DFT results

| crystal | space group | system | method | remark | work function [eV] |
|---|---|---|---|---|---|
| Y3Zn2Ga | - | (110)-oriented film, about 8 Å thick, with tin in place of the outermost gallium | HSEsol | - | 3.88 |
| Ti2MnTe6 | - | As incorporated on the Te sublattice (next to 2 Mn and 1 Ti) in a sheet, 1/18 substitution | r²SCAN | - | 5.00 |
| triclinic Ti13Ni2 | P-1, no. 2 | (010) face, film 12.8 angstroms in thickness | r²SCAN | - | 3.37 |
| Ta4Cr | - | (100)-oriented film, film thickness ~7 Å, {210}-oriented with respect to the parent cubic axes, Hf in place of the outermost Ta | HSE06 | - | 3.60 |
| tetragonal ordered W0.5Mo0.5Pt2 | P4/mmm, no. 123 | (110) face, film 7.8 angstroms in thickness | r²SCAN | - | 5.01 |
| tetragonal Hf2Nb2Zn | I4/mmm, no. 139 | (110) face, film 9.4 angstroms in thickness | HSEsol | - | 4.57 |
| orthorhombic HfCoGe | Pnma, no. 62 | (100) face, film 16.0 angstroms in thickness | PBEsol | - | 4.77 |
| CoNi2Al2 | - | (10-11)-oriented film, with a thickness of about 9 Å, orientation given in the ordered crystal's own axes | HSE12s | doubtful | 3.97 |
| Rh7Ni2 | P-31m | (10-10) surface, 7.9 Å film | vdW-DF-C09 | - | 4.46 |
| tetragonal Co3Pt4Ni | I4/mmm, no. 139 | (100) face, film 3.8 angstroms in thickness | HISS | - | 5.07 |
| orthorhombic Ir2Pt | Cmcm, no. 63 | (001) face, film 9.6 angstroms in thickness | PBEsol | - | 5.72 |
| monoclinic W5Cr | C2/m, no. 12 | (100) face, film 9.3 angstroms in thickness | r²SCAN | - | 4.43 |
| Ni2Sn3 | - | (0001)-oriented film, about 12 Å thick, with indium in place of the outermost tin | HSE06 | - | 3.82 |
| Y2Au2Pb | - | (100)-oriented film, approximately 8 Å thick | r²SCAN | - | 3.56 |
| TiMnIrZn | - | (110)-oriented film, about 8 Å thick, with tantalum in place of the outermost titanium | PBEsol | - | 4.72 |
| FeRh2Al3 | P4/mmm | (110) surface, 8.3 Å film | PBEsol | - | 4.85 |